crystal & symmetry & system & functional & remark & result & experimental value \\
\hline
cubic GaAg$_2$Li & Fm$\bar{3}$m & - & GGA-PBE & - & enthalpy of formation -0.23 eV/atom & - \\
TaMo3S6Se2 & Pm & -2% biaxial strain in the (001) plane & GGA-PBEsol & - & computed E$_g$ 0.00 eV & - \\
orthorhombic AlSc$_2$N$_3$ & Immm & biaxially strained by +0.5% in the (001) plane & optB88-vdW & - & hole effective mass (harmonic mean over directions) 0.417 m0 & - \\
wurtzite zinc sulphide & - & input structure: wurtzite (B4) & GW (G0W0 from PBE) & - & computed E$_g$ 3.22 eV & band gap 3.91 eV (2H, 2 K, gap at Gamma) \\
tetragonal calcium metaniobate & P4$_2$/mnm & biaxially strained by -3.6% in the (001) plane & GGA-PBE & - & conduction-band effective mass 1.33 m0 & - \\
ZnTe & F-43m & +1.2% biaxial strain in the (001) plane & revPBE+D3(BJ) & - & wavenumber of the lowest-lying optical phonon at the Brillouin zone centre (negative if imaginary) 186.7 cm⁻¹ & - \\
rhombohedral ReMoS$_2$Se$_2$ & R3m & - & LDA & - & density of states N(E) averaged over approximately E$_F$ ± 0.2 eV 0.538 states/eV per atom & - \\
wurtzite AlN & P63mc & on the lattice of GaN & GW (G0W0 from PBE) & - & computed E$_g$ 4.90 eV & unstrained AlN (adamantine, P63mc): band gap 6.2 eV (300 K) \\
rhombohedral Al$_4$GaP$_4$As & R3m & at a pressure of 4 GPa & GGA-PBEsol & - & hole effective mass (harmonic mean over directions) 0.334 m0 & - \\
trigonal AlGaP$_2$ & P3m1 & - & GFN1-xTB (tight binding) & - & K$_0$ 68 GPa & - \\
orthorhombic Sn$_2$NiCu$_5$ & Amm2 & at a pressure of 7.5 GPa & PET-OMat-S (machine-learned potential) & - & volume per atom 13.4 Å^3/atom & - \\
orthorhombic TiNbGe$_2$ & Pmmm & - & r2SCAN+rVV10 & doubtful: it includes the strain energy of another functional's geometry & enthalpy of formation -0.38 eV/atom & - \\
InBiPBr & - & sheet, +1% biaxial strain in its plane & MACE-MPA-0 (machine-learned potential) & - & wavenumber of the lowest-lying optical phonon at the Brillouin zone centre (negative if imaginary) 47.58 cm⁻¹ & - \\
B1 ferrous oxide & - & biaxially strained by -1% in the (001) plane & LDA & - & theoretical density 6.589 g/cm3; mean NN distance 2.067 Å; minimum first-shell coordination distance d$_{min}$ of O 2.067 Å; longest O bond length in the first coordination shell 2.118 Å; strain perpendicular to the (001) plane 1.452 % & unstrained FeO (cubic, Fm-3m): density 5700 kg/m³ (298 K) \\
brucite-type H$_2$MnO$_2$ & - & - & HSE06 & not the ground state & net magnetization 1.00 μB per atom & - \\
BiTiO3 & P4mm & - & LAK & - & density of states N(E) averaged over approximately E$_F$ ± 0.2 eV 0.497 states/eV per atom & - \\
monoclinic GeSi$_3$O$_8$ & C2/m & biaxially strained by +0.5% in the (100) plane & GGA-PBE & - & volume per atom 8.5 Å^3/atom & - \\
cubic germanium(II) oxide & Fm$\bar{3}$m & - & GGA-PBE & - & volume per atom 13.5 Å^3/atom & - \\
SrCaCd4As4 & C2/m & on the lattice of SrCaCd4Sb4 & r²SCAN & doubtful: the gap is so narrow that the bands may be crossed or inverted & computed E$_g$ 0.13 eV & - \\
trigonal Sn$_2$CuAu & P3m1 & biaxially strained by -2.4% in the (0001) plane & CHGNet 0.3.0 (machine-learned potential) & - & strain energy per atom 4.123 meV atom⁻¹; direction-averaged in-plane stress σ$_{ip}$ (positive for tension) -1.189 GPa & - \\
monoclinic TiTa$_5$C$_6$ & C2/m & - & GGA-PBE & doubtful: it includes the strain energy of another functional's geometry & enthalpy of formation -0.72 eV/atom & - \\
ScBN2 & P3m1 & at 5 GPa & HSEsol & - & computed lowest direct band-gap energy E$_{dir}$ 2.977 eV & - \\
Ge2HfTiO6 & Amm2 & on the lattice of Sn2HfTiO6 & GGA-PBEsol & - & wavenumber of the lowest-lying optical phonon at the Brillouin zone centre (negative if imaginary) -199.3 cm⁻¹; average electronic part of the relative permittivity 6.003; direction-averaged n(0) 2.450 & - \\
InSbSeTe$_2$ & - & nanosheet & PET-OMAD-S (machine-learned potential) & - & wavenumber of the lowest-lying optical phonon at the Brillouin zone centre (negative if imaginary) 33.74 cm⁻¹ & - \\